Calculated properties

Formula	Symmetry	Case	Functional	Remark	Result
O_i point defect near the interface of a-HfO2 on a-InGaZnO4	-	0.5 Å into the amorphous HfO2 from interface 1, bonded to 1 O + 1 Zn at charge +2, bonded to 1 Hf + 1 In + 1 Zn at charge -2	r2SCAN	one site in one model; its depth differs with its charge; the same calculation in HSE06 missed its lab check	effective correlation energy U (charge 0) 1.43 eV
gaseous Ir(N2)⁺	-	triplet, cation of: (dinitrogen)iridium	ωB97X-D3(BJ)	-	Ir-N distance (center to ligand) 1.951 Å
H/Si0.5Ge0.5(100)-(2×1) with two H per dimer, one on each atom	-	C atom (in C5H9O2; bonded to 2 C and O) of reacted acetylacetone (enol) (turned into C5H9O2 (with H from the slab, on Si)), coverage 0.82 per nm²	r2SCAN+rVV10	one random arrangement of the alloy; other products may be lower	shortest bond length C-C 1.34 Å; longest bond length C-C 1.49 Å; bond length C-O 1.36 Å; height above the adsorbate-free surface's top heavy atom 3.1 Å
non-crystalline SiCN hydrogenated to 39 at.% H (cell formula Si36N22C28H54)	-	reaction Si-H + H2O → Si-OH + H2 of one molecule with one Si-H bond, at one 1.5 Å bond picked for a low transition state, with the attacked Si bonded to 1 H, 1 N and 2 C, and the leaving H to 1 Si	r2SCAN+rVV10	this method missed its lab check on reaction energies; the glass is a bond-switching model	free energy of reaction (each gas at 1 bar, with the by-product removed to the gas, 25 °C) -1.18 eV; free energy of reaction (each gas at 1 bar, with the by-product removed to the gas, 400 °C) -1.09 eV; free energy of reaction (each gas at 1 bar, with the by-product removed to the gas, 900 °C) -1.02 eV
the reaction chain-C6* → 2 CCC* on Ru(10-15)	-	chain-C6: a chain of bare carbon atoms	rev-vdW-DF2	not checked against measurements	reaction energy (each species adsorbed separately) 0.04 eV
MoN/o-ZrO2/MoN stack in short circuit ((001)-oriented Pca2_1 film, Mo-terminated (0001) electrodes)	-	8 cation planes thick, NiAs-type MoN strained to fit the film, abrupt single-domain model, polarization counted from cubic fluorite	spin-polarized r2SCAN+rVV10 on geometries relaxed without spin	the same calculation in r2SCAN+rVV10 missed its lab check; the electrode is strained by up to 7.6%; includes any change in the interface's bonding	change in the electron barrier on polarization switching (pointing away from the electrode minus toward it) -0.66 eV
Ag solute at the Σ13(510)[001] symmetric tilt grain boundary of fcc Cu	-	substituting for Cu, 1.02 solute atoms per nm²	r2SCAN + Landauer transport	this method missed its lab check on pure metals' clean boundaries; may not be converged	specific resistance added to the clean boundary's 0.008 fΩ m²; specific resistance 0.120 fΩ m²; mean electron reflection probability 12.0 %; Landauer conductance per area 0.9940 ×10¹⁵ S/m²
amorphous ternary oxide containing gallium and zinc in a mole ratio of 5 to 1	-	O atom (bonded to 2 Ga and 1 Zn; 2.30 Å from the defect) at interstitial H (charge -1; as a hydroxyl; nearest metals Zn at 2.4 Å, Ga at 2.4 Å, Ga at 2.9 Å, Ga at 3.1 Å and Ga at 3.6 Å)	r2SCAN	such values missed their lab check; a learned potential made the glass; metals trap two of the electrons, and in HSE06 such forms are almost never as stable as charge +1; includes a lasting rearrangement of the glass	quadrupole coupling C_Q of ¹⁷O 4.10 MHz; field-gradient asymmetry η 0.53
corundum (alumina)	-	As substitutional on Al (As_Al), charge -3, spin 1/2, about C1 symmetry, nucleus: Al with 6 O at 1.83 to 1.98 Å, 4.56 Å from the atom with the most spin	HSE06	this charge is never the stable one	quadrupole coupling eQVzz/h of ²⁷Al -3.08 MHz; field-gradient asymmetry η 0.62; net spin on the atom (in its Voronoi cell) 0.006 electrons; net s spin on the atom (in its PAW sphere) 0.002 electrons; net p spin on the atom (in its PAW sphere) 0.002 electrons; net d spin on the atom (in its PAW sphere) 0.001 electrons
atomic Cl adsorbed on Si(100)-(2×1), with one NH2 and one H on each dimer, and every NH2 on the same side of the row	-	coverage 0.85 per nm²	rev-vdW-DF2//r2SCAN+rVV10	not checked against measurements; a self-trapped state could be lower; the gap nearly closes, so it's sensitive to the cell and method; a bond of the surface opens	adsorption energy (negative if bound) -2.29 eV; adsorption energy (against half a free Cl2 molecule) -0.87 eV
amorphous InGaZnO4 generated with a cooling rate of 270 K/ps	-	Zn atom (bonded to 4 O at 1.90 to 2.12 Å), defect-free, quenched sample 6	r2SCAN with semicore states	such values missed their lab check; a learned potential made the glass; the sign means little, as η is near 1	quadrupole coupling C_Q of ⁶⁷Zn 25.6 MHz
disilicon dinitride oxide (Si2N2O)	Cmc21, orthorhombic	N–O defect pair (N_O–O_N), charge -2, C1 symmetry, atom: the defect's O, with 2 Si as neighbours	r2SCAN	the structure may be metastable in r2SCAN	bond angle Si-O-Si 95 degrees
oxygen-deficient Mg-doped rutile TiO2 (1 Ti-site Mg and 1 O vacancy in 8 f.u.)	-	lowest arrangement found, (101) film clamped to the lattice of MoO2, space group P1, the ideal rutile cell's axes	LDA	the same calculation in r2SCAN+rVV10 missed its lab check; for one orientation of the dopants; the cell is polar, so this may be a frozen ferroelectric's response; r2SCAN+rVV10 missed a lab check of how strain shifts anatase's soft mode; undoped rutile TiO2 comes out much too soft	soft-mode frequency along a 81 cm-1; soft-mode frequency along b 85 cm-1; soft-mode frequency along c 60 cm-1; soft-mode share of the ionic permittivity along a 0.30; soft-mode share of the ionic permittivity along b 0.24; soft-mode share of the ionic permittivity along c 0.13
intact Al–O bond near the amorphous Al2O3/amorphous In3GaZn2O8 interface	-	0.0 Å into the amorphous Al2O3 from interface 1, total charge 0, reaction: among the atoms of Al-O + HF, a step that breaks Zn-O, Zn-O, O-H, O-Al and Al-O and forms Ga-O, Zn-O, Zn-O, Zn-O, O-H and Al-O	r2SCAN+rVV10 + transition-state theory with a kT/h prefactor	one path at one site in one model; a more direct path may be much lower; may include a change elsewhere in the stack; not checked against measurements	log10 of the zero-point-corrected forward rate per second (at 125 °C) 6.9; log10 of the zero-point-corrected forward rate per second (at 400 °C) 9.6; log10 of the zero-point-corrected reverse rate per second (at 125 °C) 4.6; log10 of the zero-point-corrected reverse rate per second (at 400 °C) 8.2
C15 CaPt2	Fd-3m, cubic	r2SCAN structure	LAK	-	product ρλ of resistivity and mean free path (constant mean free path) 11.1 ×10⁻¹⁶ Ω m²
antipolar Pbca phase of Hf0.5Zr0.5O2 with 6.25% Ce substitution on the cation sublattice	-	clamped to the polar phase's (001) plane at 0% biaxial strain, in its own lowest orientation, one quasi-random Hf15Zr15Ce2O64 cell	r2SCAN	not checked against measurements	shortest edge of the pseudocubic cell 5.058 Å; middle edge of the pseudocubic cell 5.078 Å; longest edge of the pseudocubic cell 5.286 Å